Relaxed structures from a DFT study of an Al vacancy near the interface of pseudomorphic Al0.25Ga0.75N on GaN(0001)

They can include metastable forms and reference structures, such as a clean host or a free molecule. Learned potentials proposed many of the starting structures, and made any amorphous part.

A periodic cell (Al19Ga140N160, charge +3), relaxed in r2SCAN:
319
Lattice="12.7344 0 0 0 11.0283 0 0 0 25.7721" pbc="T T T"
N 0.002 1.841 0.722
N 3.183 1.84 0.676
N 6.367 1.841 0.718
N 9.552 1.84 0.674
N 1.591 4.595 0.721
N 4.776 4.596 0.718
N 7.958 4.596 0.718
N 11.146 4.596 0.72
N 0.001 7.355 0.675
N 3.184 7.357 0.72
N 6.367 7.354 0.672
N 9.551 7.356 0.719
N 1.594 10.112 0.722
N 4.774 10.111 0.72
N 7.961 10.11 0.718
N 11.142 10.111 0.722
Ga 1.597 0.924 1.349
Ga 4.771 0.924 1.346
Ga 7.964 0.924 1.343
Ga 11.137 0.925 1.347
Ga 3.185 3.672 1.347
Ga 9.55 3.672 1.344
Ga 1.587 6.439 1.344
Ga 4.782 6.439 1.343
Ga 7.954 6.438 1.344
Ga 11.148 6.439 1.344
Ga 0.001 9.187 1.347
Ga 6.368 9.186 1.343
Ga 0 3.678 1.359
Ga 6.368 3.678 1.354
Ga 3.184 9.193 1.358
Ga 9.55 9.192 1.356
N 1.593 0.922 3.307
N 4.772 0.923 3.302
N 7.96 0.922 3.297
N 11.141 0.923 3.304
N -0.001 3.677 3.311
N 3.184 3.675 3.302
N 6.367 3.678 3.303
N 9.55 3.676 3.298
N 1.59 6.436 3.298
N 4.777 6.436 3.297
N 7.956 6.436 3.298
N 11.143 6.436 3.299
N 0.001 9.191 3.304
N 3.182 9.193 3.31
N 6.367 9.19 3.297
N 9.55 9.192 3.306
Ga 0 1.839 3.934
Ga 3.184 1.84 3.936
Ga 6.369 1.841 3.926
Ga 9.548 1.841 3.93
Ga 1.593 4.599 3.926
Ga 4.777 4.598 3.926
Ga 7.959 4.598 3.928
Ga 11.139 4.598 3.927
Ga -0.001 7.352 3.931
Ga 3.184 7.351 3.928
Ga 6.367 7.354 3.932
Ga 9.549 7.353 3.928
Ga 1.591 10.112 3.934
Ga 4.778 10.111 3.926
Ga 7.957 10.112 3.928
Ga 11.141 10.111 3.927
N 0 1.839 5.905
N 3.182 1.84 5.903
N 6.368 1.841 5.885
N 9.547 1.841 5.89
N 1.591 4.6 5.888
N 4.777 4.598 5.886
N 7.958 4.597 5.888
N 11.139 4.598 5.888
N 3.184 7.351 5.889
N 6.367 7.354 5.89
N 9.548 7.354 5.888
N 12.733 7.351 5.891
N 1.591 10.112 5.905
N 4.777 10.11 5.887
N 7.957 10.112 5.888
N 11.139 10.11 5.889
Ga 1.593 0.922 6.516
Ga 4.784 0.917 6.503
Ga 7.955 0.92 6.513
Ga 11.132 0.918 6.503
Ga 3.186 3.688 6.503
Ga 6.367 3.678 6.513
Ga 9.546 3.679 6.511
Ga 12.732 3.688 6.503
Ga 1.592 6.436 6.512
Ga 4.778 6.434 6.513
Ga 7.957 6.434 6.513
Ga 11.137 6.435 6.511
Ga 3.192 9.186 6.505
Ga 6.368 9.191 6.514
Ga 9.544 9.19 6.511
Ga 12.726 9.187 6.503
N 1.592 0.922 8.53
N 4.786 0.916 8.468
N 7.954 0.919 8.477
N 11.128 0.917 8.476
N 3.186 3.692 8.469
N 6.365 3.676 8.479
N 9.547 3.678 8.477
N 12.731 3.692 8.477
N 1.592 6.435 8.479
N 4.777 6.434 8.477
N 7.956 6.434 8.475
N 11.136 6.436 8.477
N 3.194 9.183 8.478
N 6.365 9.192 8.477
N 9.546 9.192 8.478
N 12.722 9.183 8.476
Ga 12.695 1.861 9.041
Ga 1.591 10.067 9.042
Ga 6.37 1.841 9.107
Ga 9.534 1.843 9.095
Ga 3.23 1.867 9.05
Ga 1.598 4.601 9.101
Ga 4.781 4.601 9.106
Ga 7.955 4.599 9.1
Ga 11.129 4.604 9.094
Ga 3.189 7.341 9.099
Ga 12.729 7.341 9.093
Ga 6.368 7.355 9.098
Ga 9.542 7.353 9.097
Ga 4.784 10.113 9.104
Ga 7.953 10.112 9.101
Ga 11.131 10.106 9.092
N 6.356 1.837 11.07
N 9.544 1.84 11.063
N 12.713 1.848 11.073
N 3.204 1.854 11.055
N 1.596 4.594 11.069
N 4.77 4.591 11.068
N 7.959 4.598 11.066
N 11.136 4.597 11.066
N 3.184 7.346 11.071
N -0.001 7.351 11.063
N 6.366 7.354 11.061
N 9.546 7.354 11.064
N 1.588 10.09 11.074
N 4.774 10.118 11.07
N 7.953 10.113 11.068
N 11.141 10.112 11.069
Ga 1.603 0.928 11.24
Ga 4.77 0.924 11.741
Ga 7.944 0.92 11.691
Ga 11.117 0.913 11.668
Ga 0.001 3.702 11.661
Ga 3.187 3.676 11.739
Ga 6.366 3.677 11.683
Ga 9.541 3.679 11.688
Ga 1.592 6.433 11.692
Ga 4.785 6.426 11.69
Ga 7.953 6.435 11.691
Ga 11.131 6.438 11.677
Ga 3.207 9.18 11.663
Ga 6.367 9.188 11.695
Ga 9.537 9.189 11.68
Ga 12.714 9.179 11.669
N 0.003 3.704 13.631
N 6.38 3.68 13.642
N 3.206 9.183 13.631
N 9.552 9.198 13.639
N 4.824 0.89 13.665
N 7.987 0.934 13.66
N 11.099 0.929 13.655
N 9.554 3.641 13.663
N 3.187 3.749 13.658
N 1.55 6.47 13.668
N 4.828 6.454 13.661
N 7.934 6.451 13.661
N 11.156 6.46 13.651
N 6.374 9.144 13.665
N 12.712 9.154 13.656
Ga 6.355 1.849 14.263
Al 9.496 1.849 14.259
Ga 1.618 4.602 14.274
Ga 4.788 4.581 14.261
Ga 7.956 4.603 14.277
Ga 11.1 4.64 14.279
Ga 3.216 7.295 14.272
Al 12.707 7.313 14.26
Al 6.381 7.351 14.259
Ga 9.533 7.362 14.277
Ga 4.802 10.121 14.274
Ga 7.951 10.113 14.271
Ga 11.117 10.103 14.295
Ga 12.424 2.033 14.372
Ga 1.602 9.741 14.372
N 3.061 1.751 14.71
N 3.223 1.844 15.885
N 9.558 1.847 16.153
N 6.382 1.886 16.235
N 12.728 1.885 16.231
N 1.557 4.587 16.238
N 4.824 4.585 16.234
N 7.934 4.578 16.236
N 11.181 4.577 16.232
N 3.187 7.394 16.232
N 6.379 7.351 16.159
N 9.554 7.39 16.235
N 12.728 7.354 16.154
N 1.623 10.079 16.232
N 4.75 10.083 16.239
N 7.993 10.098 16.234
N 11.111 10.096 16.242
Ga 1.423 0.822 16.9
Ga 4.963 0.824 16.901
Ga 7.99 0.92 16.854
Ga 11.08 0.905 16.884
Al 0.001 3.716 16.877
Al 6.384 3.686 16.856
Ga 9.549 3.68 16.858
Ga 3.197 3.889 16.903
Ga 7.962 6.433 16.855
Ga 11.134 6.437 16.86
Ga 1.579 6.47 16.858
Ga 4.806 6.464 16.855
Ga 12.681 9.148 16.884
Al 3.219 9.176 16.876
Ga 6.399 9.161 16.855
Al 9.54 9.183 16.851
N 0.001 3.678 18.741
N 6.372 3.68 18.735
N 3.184 9.191 18.74
N 9.554 9.194 18.732
N 1.63 0.942 18.77
N 4.741 0.943 18.784
N 7.995 0.942 18.799
N 11.114 0.941 18.808
N 3.186 3.635 18.784
N 9.555 3.64 18.801
N 1.56 6.454 18.8
N 4.81 6.454 18.799
N 7.929 6.456 18.801
N 11.179 6.455 18.802
N 0.003 9.155 18.808
N 6.369 9.156 18.8
Al 3.192 1.842 19.411
Al 9.548 1.847 19.43
Ga 6.386 1.862 19.435
Ga 12.72 1.862 19.444
Ga 1.575 4.601 19.44
Ga 4.806 4.6 19.436
Ga 7.961 4.6 19.428
Ga 11.14 4.6 19.434
Al 12.733 7.348 19.431
Ga 3.188 7.352 19.434
Al 6.374 7.354 19.424
Ga 9.55 7.363 19.428
Ga 1.604 10.086 19.443
Ga 4.775 10.092 19.439
Ga 7.969 10.108 19.428
Ga 11.129 10.103 19.44
N 3.183 1.839 21.28
N 9.553 1.84 21.302
N 0.003 7.355 21.303
N 6.368 7.354 21.299
N 0.005 1.877 21.37
N 6.367 1.877 21.368
N 1.563 4.577 21.37
N 4.808 4.577 21.368
N 7.928 4.578 21.369
N 11.178 4.579 21.372
N 3.185 7.393 21.371
N 9.553 7.393 21.37
N 1.627 10.097 21.369
N 4.744 10.095 21.369
N 7.993 10.093 21.369
N 11.112 10.093 21.374
Ga 1.603 0.927 21.996
Ga 4.769 0.927 21.991
Ga 7.969 0.923 21.993
Ga 11.134 0.924 21.996
Al 0 3.681 21.994
Ga 3.186 3.668 21.992
Al 6.371 3.679 21.99
Ga 9.551 3.671 21.993
Ga 1.587 6.442 21.996
Ga 4.786 6.441 21.993
Ga 7.954 6.44 21.99
Ga 11.149 6.441 21.994
Ga -0.001 9.183 21.997
Al 3.187 9.192 21.993
Ga 6.372 9.183 21.992
Al 9.55 9.191 21.991
N 1.629 0.942 23.934
N 4.74 0.942 23.931
N 7.994 0.942 23.934
N 11.11 0.942 23.936
N 3.184 3.636 23.931
N 9.552 3.638 23.935
N 0.002 3.677 23.872
N 6.367 3.678 23.87
N 1.558 6.454 23.936
N 4.811 6.455 23.934
N 7.925 6.456 23.933
N 11.179 6.456 23.936
N 0.002 9.153 23.936
N 3.184 9.193 23.872
N 6.367 9.153 23.933
N 9.552 9.193 23.872
Ga 6.368 1.846 24.546
Ga 1.589 4.594 24.549
Ga 4.781 4.594 24.546
Ga 7.956 4.596 24.546
Ga 11.148 4.595 24.548
Ga 3.185 7.359 24.548
Ga 9.551 7.359 24.547
Ga 4.772 10.109 24.547
Ga 7.964 10.109 24.546
Ga 11.139 10.109 24.549
Ga 0.001 1.845 24.55
Al 3.185 1.84 24.557
Al 9.552 1.841 24.555
Al 0.001 7.354 24.556
Al 6.369 7.354 24.553
Ga 1.597 10.109 24.55

A periodic cell (Al19Ga140N160, charge +3), relaxed in r2SCAN:
319
Lattice="12.7344 0 0 0 11.0283 0 0 0 25.7721" pbc="T T T"
N 0.004 1.839 0.718
N 3.186 1.838 0.674
N 6.369 1.839 0.719
N 9.554 1.837 0.673
N 1.593 4.593 0.719
N 4.778 4.593 0.719
N 7.959 4.593 0.718
N 11.148 4.593 0.718
N 0.004 7.352 0.673
N 3.186 7.353 0.718
N 6.368 7.35 0.673
N 9.553 7.353 0.719
N 1.597 10.109 0.719
N 4.776 10.108 0.719
N 7.963 10.107 0.72
N 11.145 10.108 0.718
Ga 1.6 0.921 1.347
Ga 4.773 0.921 1.346
Ga 7.967 0.921 1.344
Ga 11.141 0.921 1.345
Ga 3.185 3.669 1.347
Ga 9.554 3.669 1.344
Ga 1.589 6.435 1.346
Ga 4.782 6.435 1.346
Ga 7.956 6.435 1.344
Ga 11.151 6.435 1.344
Ga 0.003 9.183 1.345
Ga 6.37 9.182 1.344
Ga 0.003 3.675 1.357
Ga 6.369 3.675 1.356
Ga 3.186 9.189 1.357
Ga 9.555 9.189 1.356
N 1.6 0.918 3.305
N 4.779 0.917 3.305
N 7.967 0.917 3.302
N 11.149 0.918 3.303
N 0.007 3.674 3.312
N 3.188 3.671 3.306
N 6.371 3.674 3.31
N 9.557 3.672 3.302
N 1.596 6.431 3.306
N 4.781 6.43 3.304
N 7.962 6.431 3.302
N 11.152 6.432 3.303
N 0.008 9.186 3.304
N 3.189 9.186 3.312
N 6.373 9.184 3.302
N 9.559 9.188 3.309
Ga 0.007 1.835 3.935
Ga 3.19 1.835 3.938
Ga 6.375 1.835 3.93
Ga 9.559 1.835 3.934
Ga 1.598 4.593 3.936
Ga 4.78 4.592 3.934
Ga 7.965 4.592 3.931
Ga 11.148 4.593 3.933
Ga 3.189 7.348 3.937
Ga 6.372 7.347 3.936
Ga 9.557 7.348 3.93
Ga 0.007 7.35 3.938
Ga 1.598 10.107 3.935
Ga 4.783 10.104 3.932
Ga 7.965 10.106 3.929
Ga 11.151 10.107 3.933
N 0.013 1.835 5.902
N 3.195 1.833 5.905
N 6.38 1.834 5.896
N 9.564 1.833 5.897
N 1.601 4.591 5.904
N 4.781 4.589 5.902
N 7.965 4.588 5.896
N 11.152 4.592 5.898
N 3.192 7.348 5.905
N 6.373 7.343 5.899
N 9.559 7.346 5.893
N 0.011 7.35 5.903
N 1.603 10.108 5.902
N 4.785 10.101 5.897
N 7.969 10.103 5.893
N 11.156 10.105 5.898
Ga 1.602 0.915 6.521
Ga 4.792 0.91 6.508
Ga 7.972 0.912 6.512
Ga 11.155 0.915 6.519
Ga 0.007 3.673 6.522
Ga 3.191 3.671 6.522
Ga 6.374 3.671 6.52
Ga 9.559 3.672 6.515
Ga 1.6 6.429 6.525
Ga 4.783 6.425 6.524
Ga 7.969 6.426 6.516
Ga 11.151 6.431 6.517
Ga 0.013 9.188 6.523
Ga 3.192 9.186 6.523
Ga 6.38 9.181 6.514
Ga 9.563 9.184 6.513
N 1.612 0.92 8.504
N 4.801 0.903 8.48
N 7.978 0.909 8.481
N 11.164 0.916 8.491
N 0.009 3.674 8.501
N 3.19 3.661 8.505
N 6.368 3.668 8.499
N 9.558 3.672 8.482
N 1.602 6.425 8.5
N 4.78 6.417 8.499
N 7.969 6.423 8.483
N 11.155 6.433 8.485
N 0.023 9.192 8.498
N 3.194 9.188 8.504
N 6.383 9.175 8.483
N 9.569 9.183 8.482
Ga 0.015 1.837 9.107
Ga 3.222 1.818 9.082
Ga 6.39 1.824 9.091
Ga 9.567 1.834 9.095
Ga 1.6 4.59 9.11
Ga 4.776 4.583 9.116
Ga 7.967 4.588 9.103
Ga 11.143 4.598 9.1
Ga 3.194 7.347 9.11
Ga 6.379 7.336 9.101
Ga 9.559 7.345 9.101
Ga 0.009 7.352 9.106
Ga 1.606 10.114 9.117
Ga 4.801 10.096 9.094
Ga 7.976 10.097 9.095
Ga 11.156 10.104 9.103
N 0.037 1.842 11.105
N 3.27 1.793 11.092
N 6.403 1.816 11.073
N 9.578 1.834 11.062
N 1.608 4.58 11.11
N 4.746 4.56 11.124
N 7.953 4.579 11.075
N 11.137 4.604 11.07
N 6.367 7.32 11.069
N 9.553 7.34 11.069
N 0.016 7.363 11.079
N 3.193 7.355 11.086
N 4.812 10.087 11.076
N 7.978 10.092 11.062
N 11.165 10.108 11.074
N 1.617 10.152 11.127
Ga 4.86 0.87 11.705
Ga 8.003 0.895 11.684
Ga 11.159 0.913 11.684
Ga 1.653 0.974 11.665
Ga 3.165 3.603 11.666
Ga 6.37 3.653 11.681
Ga 9.55 3.67 11.689
Ga 12.715 3.693 11.682
Ga 1.601 6.441 11.69
Ga 4.775 6.416 11.699
Ga 7.965 6.415 11.697
Ga 11.148 6.444 11.694
Ga 0.019 9.204 11.699
Ga 3.209 9.195 11.685
Ga 6.406 9.152 11.687
Ga 9.571 9.177 11.68
N 8.011 0.906 13.65
N 6.307 3.581 13.64
N 12.679 3.722 13.641
N 9.579 9.181 13.635
N 3.244 9.263 13.645
N 11.124 0.941 13.658
N 9.528 3.637 13.658
N 4.774 6.384 13.675
N 7.915 6.415 13.665
N 1.577 6.48 13.665
N 11.18 6.483 13.663
N 6.394 9.116 13.653
N 0.058 9.227 13.675
N 1.794 1.248 13.788
N 2.998 3.351 13.787
Ga 6.314 1.699 14.201
Ga 4.874 10.207 14.205
Al 9.534 1.84 14.259
Ga 12.607 1.941 14.318
Ga 4.802 4.544 14.322
Ga 7.929 4.558 14.278
Ga 11.076 4.642 14.286
Ga 1.445 4.684 14.319
Al 6.362 7.319 14.261
Ga 9.537 7.347 14.279
Ga 3.207 7.378 14.289
Al 12.732 7.396 14.267
Ga 1.663 10.108 14.326
Ga 7.986 10.08 14.265
Ga 11.149 10.114 14.288
N 2.624 2.169 14.437
N 2.863 2.031 15.718
N 9.536 1.849 16.15
N 6.341 1.864 16.18
N 12.681 1.907 16.236
N 1.509 4.625 16.235
N 4.787 4.576 16.236
N 7.899 4.565 16.226
N 11.143 4.596 16.233
N 6.354 7.34 16.15
N 3.18 7.411 16.233
N 9.534 7.388 16.231
N 12.721 7.377 16.154
N 1.624 10.111 16.238
N 4.745 10.109 16.183
N 7.987 10.089 16.223
N 11.103 10.102 16.235
Ga 1.485 0.903 16.821
Ga 7.989 0.911 16.837
Al 6.356 3.668 16.841
Ga 3.144 3.785 16.821
Ga 7.947 6.426 16.848
Al 3.19 9.205 16.844
Ga 6.394 9.151 16.837
Al 9.545 9.185 16.845
Ga 4.996 0.788 16.927
Ga 11.091 0.919 16.866
Ga 9.528 3.678 16.855
Al 12.687 3.71 16.87
Ga 1.566 6.496 16.864
Ga 4.775 6.459 16.858
Ga 11.131 6.454 16.855
Ga 12.707 9.189 16.861
N 1.629 0.959 18.736
N 3.167 3.626 18.735
N 6.356 3.671 18.716
N 12.719 3.688 18.734
N 3.184 9.198 18.718
N 9.544 9.195 18.726
N 4.732 0.942 18.781
N 7.979 0.943 18.782
N 11.102 0.944 18.799
N 9.539 3.643 18.797
N 1.553 6.462 18.798
N 4.798 6.45 18.793
N 7.917 6.453 18.792
N 11.17 6.463 18.798
N -0.001 9.164 18.796
N 6.356 9.155 18.781
Al 3.17 1.847 19.398
Al 9.542 1.846 19.419
Ga 6.381 1.864 19.437
Ga 12.72 1.859 19.416
Ga 1.568 4.6 19.416
Ga 4.777 4.59 19.409
Ga 7.945 4.598 19.42
Ga 11.129 4.606 19.427
Al 6.363 7.35 19.414
Ga 3.178 7.363 19.424
Ga 9.542 7.364 19.421
Al 12.725 7.361 19.423
Ga 1.597 10.111 19.41
Ga 4.763 10.082 19.438
Ga 7.961 10.106 19.418
Ga 11.127 10.108 19.426
N 3.18 1.841 21.27
N 9.544 1.84 21.294
N 4.798 4.574 21.349
N 6.361 7.355 21.291
N 12.732 7.357 21.297
N 1.624 10.101 21.35
N 0.001 1.877 21.354
N 6.361 1.877 21.364
N 1.559 4.578 21.353
N 7.917 4.577 21.362
N 11.169 4.58 21.367
N 3.18 7.396 21.362
N 9.545 7.392 21.364
N 4.74 10.095 21.364
N 7.986 10.093 21.36
N 11.106 10.093 21.365
Ga 1.597 0.928 21.983
Ga 4.761 0.928 21.986
Ga 7.965 0.922 21.989
Ga 11.132 0.925 21.983
Ga 3.179 3.669 21.983
Al 6.361 3.681 21.983
Ga 9.544 3.671 21.986
Al 12.73 3.68 21.979
Ga 1.581 6.441 21.984
Ga 4.778 6.439 21.981
Ga 7.948 6.439 21.984
Ga 11.145 6.442 21.987
Al 3.178 9.194 21.984
Ga 6.367 9.182 21.988
Al 9.547 9.191 21.983
Ga 12.732 9.188 21.983
N 1.628 0.942 23.926
N 4.738 0.941 23.927
N 7.992 0.94 23.932
N 11.108 0.942 23.928
N 3.182 3.635 23.925
N 9.549 3.637 23.931
N 0 3.677 23.863
N 6.363 3.677 23.865
N 1.557 6.453 23.928
N 4.808 6.452 23.926
N 7.923 6.454 23.93
N 11.177 6.455 23.932
N 0.002 9.153 23.928
N 3.182 9.192 23.866
N 6.365 9.151 23.931
N 9.549 9.192 23.867
Ga 0 1.845 24.542
Ga 6.366 1.844 24.544
Ga 1.586 4.593 24.543
Ga 4.777 4.593 24.544
Ga 7.953 4.594 24.543
Ga 11.146 4.594 24.542
Al 0 7.354 24.55
Ga 3.183 7.357 24.542
Ga 9.55 7.358 24.543
Ga 1.596 10.109 24.544
Ga 4.77 10.107 24.544
Ga 7.963 10.107 24.545
Ga 11.139 10.108 24.542
Al 3.183 1.839 24.552
Al 9.551 1.839 24.551
Al 6.366 7.351 24.55

A periodic cell (Al19Ga140N160, charge +3), relaxed in r2SCAN:
319
Lattice="12.7344 0 0 0 11.0283 0 0 0 25.7721" pbc="T T T"
N 3.179 1.838 0.674
N 6.361 1.839 0.718
N 9.545 1.837 0.673
N 12.731 1.839 0.719
N 1.587 4.593 0.719
N 4.772 4.593 0.719
N 7.952 4.593 0.718
N 11.14 4.593 0.718
N 3.179 7.353 0.718
N 6.361 7.352 0.673
N 9.546 7.353 0.719
N 12.731 7.35 0.673
N 1.589 10.108 0.719
N 4.769 10.109 0.719
N 7.955 10.108 0.718
N 11.136 10.107 0.72
Ga 1.592 0.921 1.346
Ga 4.765 0.921 1.347
Ga 7.958 0.921 1.345
Ga 11.132 0.921 1.344
Ga 3.179 3.669 1.347
Ga 9.546 3.669 1.344
Ga 1.583 6.435 1.346
Ga 4.776 6.435 1.346
Ga 7.948 6.435 1.344
Ga 11.143 6.435 1.344
Ga 6.362 9.183 1.345
Ga 12.729 9.182 1.344
Ga 6.362 3.675 1.357
Ga 12.73 3.675 1.356
Ga 3.179 9.189 1.357
Ga 9.544 9.189 1.356
N 1.585 0.917 3.305
N 4.764 0.918 3.305
N 7.95 0.918 3.303
N 11.132 0.917 3.302
N 3.176 3.671 3.306
N 6.358 3.674 3.312
N 9.542 3.672 3.302
N 12.728 3.674 3.309
N 1.584 6.43 3.304
N 4.769 6.431 3.306
N 7.947 6.432 3.302
N 11.137 6.431 3.302
N 3.176 9.186 3.312
N 6.357 9.186 3.304
N 9.54 9.188 3.309
N 12.726 9.184 3.302
Ga 3.175 1.835 3.938
Ga 6.358 1.835 3.935
Ga 9.54 1.835 3.934
Ga 12.724 1.835 3.93
Ga 1.585 4.592 3.934
Ga 4.767 4.593 3.936
Ga 7.951 4.593 3.933
Ga 11.134 4.592 3.931
Ga 3.176 7.348 3.937
Ga 9.542 7.348 3.93
Ga 12.727 7.347 3.936
Ga 6.358 7.35 3.938
Ga 1.582 10.104 3.932
Ga 4.767 10.107 3.935
Ga 7.948 10.107 3.933
Ga 11.134 10.106 3.929
N 3.17 1.833 5.905
N 6.352 1.835 5.902
N 9.536 1.833 5.897
N 12.72 1.834 5.896
N 1.584 4.589 5.902
N 4.764 4.591 5.904
N 7.948 4.592 5.898
N 11.134 4.588 5.896
N 3.173 7.347 5.905
N 9.54 7.346 5.893
N 12.726 7.343 5.899
N 6.354 7.35 5.903
N 1.58 10.1 5.897
N 4.762 10.108 5.902
N 7.943 10.105 5.898
N 11.131 10.103 5.893
Ga 1.573 0.91 6.508
Ga 4.763 0.915 6.521
Ga 7.944 0.915 6.519
Ga 11.127 0.912 6.512
Ga 3.174 3.671 6.522
Ga 6.358 3.673 6.522
Ga 9.541 3.672 6.515
Ga 12.725 3.671 6.52
Ga 1.582 6.425 6.524
Ga 4.765 6.429 6.525
Ga 7.948 6.431 6.518
Ga 11.13 6.426 6.516
Ga 3.173 9.186 6.523
Ga 6.352 9.188 6.524
Ga 9.537 9.184 6.514
Ga 12.72 9.181 6.514
N 1.564 0.903 8.48
N 4.753 0.92 8.504
N 7.935 0.916 8.491
N 11.121 0.909 8.481
N 3.175 3.661 8.505
N 6.356 3.674 8.501
N 9.541 3.672 8.483
N 12.731 3.668 8.499
N 1.585 6.417 8.499
N 4.762 6.425 8.5
N 7.944 6.433 8.485
N 11.13 6.423 8.483
N 3.171 9.188 8.503
N 6.342 9.192 8.498
N 9.53 9.183 8.482
N 12.716 9.174 8.483
Ga 3.143 1.818 9.082
Ga 6.35 1.837 9.107
Ga 9.532 1.834 9.095
Ga 12.709 1.823 9.091
Ga 1.589 4.582 9.116
Ga 4.765 4.59 9.11
Ga 7.956 4.598 9.1
Ga 11.132 4.588 9.103
Ga 3.171 7.347 9.11
Ga 9.541 7.345 9.101
Ga 12.721 7.336 9.102
Ga 6.356 7.352 9.106
Ga 1.564 10.096 9.093
Ga 4.759 10.115 9.117
Ga 7.943 10.104 9.103
Ga 11.123 10.097 9.096
N 3.096 1.793 11.092
N 6.328 1.842 11.105
N 9.521 1.834 11.062
N 12.697 1.816 11.073
N 1.62 4.56 11.125
N 4.757 4.58 11.11
N 7.963 4.604 11.07
N 11.147 4.578 11.075
N 9.547 7.34 11.069
N 12.732 7.319 11.07
N 3.172 7.355 11.086
N 6.35 7.363 11.079
N 1.553 10.087 11.075
N 7.935 10.108 11.074
N 11.122 10.092 11.062
N 4.748 10.152 11.127
Ga 1.506 0.87 11.705
Ga 7.94 0.913 11.684
Ga 11.096 0.895 11.684
Ga 4.712 0.974 11.665
Ga 3.2 3.603 11.666
Ga 6.384 3.693 11.682
Ga 9.549 3.67 11.69
Ga 12.729 3.653 11.681
Ga 1.59 6.416 11.699
Ga 4.763 6.441 11.69
Ga 7.952 6.444 11.694
Ga 11.134 6.415 11.697
Ga 3.156 9.195 11.684
Ga 6.346 9.205 11.699
Ga 9.529 9.177 11.681
Ga 12.694 9.152 11.688
N 11.089 0.906 13.65
N 0.058 3.582 13.64
N 6.42 3.723 13.641
N 9.52 9.181 13.636
N 3.122 9.263 13.645
N 7.975 0.941 13.658
N 9.571 3.636 13.658
N 1.591 6.384 13.675
N 11.183 6.415 13.665
N 4.787 6.481 13.665
N 7.919 6.483 13.663
N 12.706 9.115 13.653
N 6.306 9.227 13.675
N 4.571 1.247 13.787
N 3.368 3.351 13.786
Ga 0.05 1.7 14.202
Ga 1.491 10.206 14.205
Al 9.565 1.84 14.259
Ga 6.492 1.941 14.318
Ga 1.563 4.544 14.322
Ga 8.023 4.642 14.286
Ga 11.169 4.558 14.278
Ga 4.92 4.683 14.319
Al 0.002 7.319 14.261
Ga 9.562 7.348 14.279
Ga 3.158 7.378 14.289
Al 6.367 7.396 14.266
Ga 4.703 10.108 14.325
Ga 7.95 10.114 14.288
Ga 11.113 10.08 14.265
N 3.743 2.17 14.437
N 3.504 2.032 15.716
N 9.563 1.848 16.15
N 0.022 1.864 16.18
N 6.418 1.907 16.236
N 1.577 4.575 16.236
N 4.856 4.625 16.236
N 7.956 4.596 16.233
N 11.2 4.565 16.227
N 0.01 7.339 16.15
N 3.185 7.411 16.233
N 6.378 7.378 16.154
N 9.565 7.388 16.231
N 1.619 10.108 16.183
N 4.741 10.111 16.238
N 7.996 10.102 16.235
N 11.112 10.088 16.223
Ga 4.88 0.902 16.821
Ga 11.109 0.911 16.837
Al 0.008 3.668 16.841
Ga 3.221 3.786 16.821
Ga 11.152 6.426 16.848
Al 3.175 9.205 16.845
Al 9.554 9.184 16.845
Ga 12.704 9.15 16.837
Ga 1.366 0.786 16.928
Ga 8.009 0.919 16.866
Al 6.412 3.71 16.87
Ga 9.57 3.678 16.855
Ga 1.59 6.459 16.858
Ga 4.799 6.496 16.864
Ga 7.968 6.454 16.855
Ga 6.391 9.189 16.861
N 4.736 0.958 18.737
N 3.197 3.626 18.736
N 0.009 3.671 18.716
N 6.38 3.688 18.734
N 3.18 9.198 18.718
N 9.554 9.195 18.726
N 1.632 0.942 18.781
N 7.997 0.944 18.799
N 11.12 0.942 18.782
N 9.56 3.643 18.797
N 1.567 6.45 18.793
N 4.812 6.462 18.797
N 7.929 6.463 18.798
N 11.182 6.453 18.792
N 0.008 9.155 18.781
N 6.365 9.164 18.796
Al 3.195 1.846 19.398
Al 9.557 1.846 19.419
Ga 6.379 1.859 19.416
Ga 12.718 1.864 19.437
Ga 1.588 4.59 19.409
Ga 4.797 4.601 19.416
Ga 7.97 4.606 19.427
Ga 11.154 4.598 19.42
Al 0.002 7.35 19.414
Ga 3.187 7.363 19.424
Al 6.375 7.361 19.423
Ga 9.558 7.364 19.421
Ga 1.602 10.082 19.438
Ga 4.768 10.111 19.41
Ga 7.972 10.109 19.425
Ga 11.138 10.106 19.418
N 3.185 1.841 21.27
N 9.555 1.84 21.294
N 1.567 4.574 21.349
N 0.004 7.355 21.291
N 6.368 7.357 21.297
N 0.004 1.877 21.365
N 6.364 1.877 21.354
N 4.806 4.578 21.353
N 7.93 4.58 21.367
N 11.182 4.577 21.362
N 3.185 7.396 21.362
N 9.554 7.392 21.364
N 1.625 10.095 21.365
N 4.741 10.101 21.35
N 7.993 10.093 21.365
N 11.113 10.093 21.36
Ga 1.604 0.928 21.986
Ga 4.768 0.928 21.983
Ga 7.968 0.926 21.983
Ga 11.134 0.922 21.989
Al 0.004 3.681 21.983
Ga 3.186 3.669 21.983
Al 6.369 3.68 21.979
Ga 9.555 3.671 21.986
Ga 1.587 6.439 21.981
Ga 4.784 6.441 21.984
Ga 7.955 6.442 21.987
Ga 11.152 6.439 21.984
Al 3.187 9.194 21.984
Ga 6.367 9.188 21.983
Al 9.552 9.191 21.983
Ga 12.732 9.181 21.988
N 1.627 0.941 23.927
N 4.737 0.941 23.926
N 7.991 0.942 23.928
N 11.107 0.94 23.932
N 3.183 3.635 23.925
N 9.55 3.637 23.931
N 0.001 3.677 23.865
N 6.364 3.677 23.863
N 1.557 6.452 23.926
N 4.808 6.453 23.928
N 7.923 6.455 23.932
N 11.177 6.454 23.93
N 0 9.151 23.931
N 3.183 9.192 23.866
N 6.363 9.153 23.928
N 9.55 9.192 23.867
Ga -0.001 1.844 24.544
Ga 6.365 1.845 24.542
Ga 1.587 4.593 24.543
Ga 4.778 4.593 24.543
Ga 7.953 4.594 24.542
Ga 11.146 4.594 24.543
Ga 3.182 7.357 24.542
Al 6.365 7.354 24.55
Ga 9.55 7.358 24.543
Ga 1.595 10.107 24.544
Ga 4.769 10.109 24.544
Ga 7.961 10.108 24.542
Ga 11.136 10.107 24.545
Al 3.182 1.839 24.552
Al 9.548 1.839 24.551
Al -0.001 7.351 24.55
